Simulation summary

Formula  Space group  Functional  Result
Tm<sub>5</sub>AsS<sub>5</sub>  C2/m  r2SCAN  volumetric mass density 7.31 g cm⁻³; formation energy ΔE<sub>cp</sub> relative to the most competing phases 1 meV/atom; D(E<sub>F</sub>) 0.24 per eV per atom
Ba<sub>2</sub>BiTe  C2/m  r2SCAN+rVV10  volumetric mass density 5.73 g cm⁻³; formation energy ΔE<sub>cp</sub> relative to the most competing phases 154 meV/atom; E<sub>coh</sub> 3.83 eV atom⁻¹